Ta₄VC₅ (tantalum vanadium carbide) (space group C2/m); MACE-MPA-0 (machine-learned potential) (remark: without LO-TO splitting); highest Γ-point phonon frequency: 683 cm-1
ScHg₂Se₃F (space group P6̄m2); DFT (PBE); average DOS within approximately ±0.2 eV of the Fermi level: 0.107 states/eV per atom
rock-salt ZnO (space group Fm3̄m), -1.6% biaxial strain in the (001) plane; DFT (PBEsol); energy difference ΔE with respect to the unstrained lattice: 4.061 meV/atom; average in-plane stress (σ_xx + σ_yy)/2 (tensile > 0): -4.194 GPa
Ru-Co-Ni-Al compound Ru₄CoNiAl₆ (space group Cmmm), -1% biaxial strain in the (001) plane; DFT (PBEsol); total magnetic moment per atom: 0.04 Bohr magnetons per atom
NbP (niobium phosphide) (space group F4̄3m); revPBE; cell volume per atom: 22.0 Å3/atom
CrMoN₂ (chromium molybdenum nitride) (space group P6₃/mmc), +2.4% biaxial strain in the (0001) plane; r2SCAN meta-GGA; cell volume per atom: 9.3 Å3/atom
Al₆P₃As₂Sb (space group C2), +3.6% shear strain between [010] and [001]; DFT (PBE); electron effective mass m*: 0.28 m_e
HfSi₃O₈ (space group P3), at 1.5 GPa; WC; m_h* (harmonic average over directions): 2.232 m_e
SnSi₃C₂Ge₂ (space group Pmm2), +0.8% biaxial strain in the (001) plane; DFT (PBEsol) (remark: doubtful); energy difference ΔE with respect to the unstrained lattice: 0.947 meV/atom
ZrMo₅N₆ (zirconium molybdenum nitride) (space group C2/m), +3% biaxial strain in the (010) plane, other dimensions held; DFT (PBE); average DOS within approximately ±0.4 eV of the Fermi level: 0.435 states/eV per atom
PbSnBr₂I₂ (space group Pm); HSE06@PBE; computed band gap E_g: 2.40 eV
Na₄Br₃Cl (space group Pm3̄m), -1% biaxial strain in the (001) plane; DFT (PBEsol); computed band gap E_g: 4.32 eV
Hg₂GeSe₄ (space group I4̄); DFT (PBEsol); formation enthalpy: -0.23 eV per atom
ScMn4B3O10 (space group Cm); PBE+U; cell parameter a: 7.755 angstrom; length of lattice vector b: 15.61 angstrom; unit-cell edge length c: 3.275 angstrom; interaxial angle β in the conventional cell: 99.90 degrees
LuSbPNF₂ (space group Pm); DFT (PBE); computed band gap E_g: 0.00 eV
hcp Ir, -1% biaxial strain in the (0001) plane; r2SCAN meta-GGA; ε_⊥ (normal to the (0001) plane): 0.857 %
LaBi₂FeO₆ (lanthanum bismuth iron oxide) (space group R3); r2SCAN meta-GGA; maximum local spin moment: 4.074 μ_B
Te-I; r²SCAN+D4; bulk modulus K: 21 GPa; vs lab value: bulk modulus 22 GPa (trigonal)
Mg₅Se₂Te₃ (space group R3m); HSE06 hybrid DFT; computed band gap E_g: 2.58 eV
L10 FeNi (space group P4/mmm); SCAN; average DOS within approximately ±0.2 eV of the Fermi level: 0.576 states/eV per atom; average Fermi velocity: 5.470 10⁵ m/s; near-E_F spin polarization: -54.63 %; maximum local spin moment: 2.871 μ_B; vs lab value: Fe0.5Ni0.5 (alloy, Fm-3m): ordered moment 2.54 μB (single crystal, for Fe, 300 K, disordered, neutron scattering)
Si₅Ge₃ (space group P4̄3m), at 2 GPa; DFT (PBEsol); electron effective mass m*: 0.30 m_e
Sr-Ga-Al compound Sr₂Ga₃Al₅ (space group P2); PET-OMat-S (machine-learned potential); bulk modulus K: 52 GPa
TaPtS₄ (tantalum platinum sulfide) (space group P2/m), at 2 GPa; r²SCAN+D3(BJ); maximum distance from Ta to its first-shell neighbors: 2.469 angstrom; ΔV/V: -4.647 %
ScInTiSiO₇ (space group P1); MACE-MPA-0 (machine-learned potential); bulk modulus K: 131 GPa
MoNi2Sn (space group Fm-3m), +1.5% biaxial strain in the (001) plane; LDA (VWN); average DOS within approximately ±0.2 eV of the Fermi level: 1.292 states/eV per atom; average Fermi velocity: 2.256 10⁵ m/s; near-E_F spin polarization: 18.10 %; maximum local spin moment: 0.380 μ_B
Ga₄SbP₃As₂ (space group Cm), +2% biaxial strain in the (001) plane, other dimensions held; DFT (PBEsol); computed band gap E_g: 0.17 eV
ScAlP₂ (scandium aluminum phosphide) (space group R3m); DFT (PBE); m_h* (harmonic average over directions): 0.589 m_e
1T-IrTe₂; DFT (PBE) (remark: doubtful: it includes the strain energy of another functional's geometry); formation enthalpy: -0.17 eV per atom
Ba₂TiNbO₆ (barium titanium niobium oxide) (space group P4/mmm); MACE-MPA-0 (machine-learned potential); cell volume per atom: 13.8 Å3/atom
MgMnO₂ (magnesium manganese oxide) (space group P3m1); SevenNet-0 (machine-learned potential) (remark: without LO-TO splitting); highest Γ-point phonon frequency: 542 cm-1
InGaAlSb₃ (indium gallium aluminum antimonide) (space group Cm), started as Cm (form 1); MACE-MPA-0+D3(BJ) (machine-learned potential); formation enthalpy: -0.07 eV per atom
Sn₂Mo₂S₇Se (space group P3m1), +1.5% uniaxial strain along [11-20]; DFT-LDA; average DOS within approximately ±0.4 eV of the Fermi level: 0.209 states/eV per atom